Simulation summary

ScMn3FeIr5 [I41md]; DFT (r2SCAN); formation energy -0.46 eV per atom